{"formula": "theta-alumina", "sg": "C2/m", "case": "point defect Rh_Al (6-fold site), substitution level 1/24", "xc": "DFT-PBEsol", "substitution energy [eV]": 6.26}
{"formula": "Ruddlesden–Popper Ti₃Sr₄O₁₀", "case": "point defect In_Sr (9-fold site), 25% In-doped", "xc": "DFT (r2SCAN)", "lattice constant a [Å]": 3.915, "lattice constant c [Å]": 28.06, "change in volume per atom [%]": 0.100}
{"formula": "Sc₅SbSe₅", "sg": "C2/m", "xc": "hybrid DFT (HSE06)", "density of states within about 0.4 eV of the Fermi level [states/eV per atom]": 0.302}
{"formula": "SnAgNi₂ (100)", "sg": "Ama2", "case": "thickness t = 8.8 Å", "xc": "r²SCAN+SOC", "density of states within about 0.2 eV of the Fermi level [states/eV per atom]": 0.705}
{"formula": "Sn₄Au₂Pd", "sg": "C2/m", "xc": "DFT (r2SCAN)", "density of states within about 0.2 eV of the Fermi level [states/eV per atom]": 0.325}
{"formula": "In₂Pt", "sg": "Fm-3m", "case": "point defect Ta_In, substitution level 1/16", "xc": "hybrid DFT (HSE06)", "substitution energy [eV]": 1.02}
{"formula": "Nb2Si3C5", "sg": "P3m1", "case": "Sb substituting for Si (site 3 of 3), 8.33% Sb", "xc": "HISS", "density of states within about 0.4 eV of the Fermi level [states/eV per atom]": 0.228}
{"formula": "delta′-dititanium nitride", "xc": "DFT (LDA)", "density of states within about 0.4 eV of the Fermi level [states/eV per atom]": 0.495}
{"formula": "Al₃Ga₂As₃Sb₂ (010)", "sg": "Imm2", "case": "thickness t = 8.3 Å", "xc": "DFT-PBEsol", "surface energy [J/m2]": 0.65}
{"formula": "Al₃Cu₄Ag", "sg": "P3m1", "xc": "DFT (r2SCAN)", "density of states within about 0.4 eV of the Fermi level [states/eV per atom]": 0.275}
{"formula": "Mo₂W₂Nb₃", "sg": "Fmmm", "xc": "PET-MAD-S 1.6 (machine-learned potential)", "volume [Å³/atom]": 16.8}
{"formula": "ZrCuScSe₄", "sg": "Imma", "case": "point defect Hf_Sc, substitution level 1/4", "xc": "DFT (r2SCAN)", "substitution energy [eV]": 0.93}
{"formula": "Al₆GaP₇", "sg": "R3", "xc": "hybrid DFT (HSE06)", "calculated widest gap near the Fermi level [eV]": 2.299, "calculated gap between filled and empty levels [eV]": 2.299}
{"formula": "zinc-blende gallium antimonide", "sg": "F-43m", "case": "point defect Rh_Ga, substitution level 1/16", "xc": "OFR2", "remark": "doubtful: it includes the strain energy of another functional's geometry", "substitution energy [eV]": 1.32}
{"formula": "GeSi₂", "sg": "P6₃/mmc", "case": "neutral point defect v_Ge, 36-atom host supercell, Si-rich regime", "xc": "PET-OMat-S (machine-learned potential)", "formation energy [eV]": 2.46}
{"formula": "IrCs₂OCl₅", "sg": "Cmcm", "case": "point defect F_O, substitution level 1/4", "xc": "HISS", "remark": "doubtful", "calculated widest gap near the Fermi level [eV]": 2.626}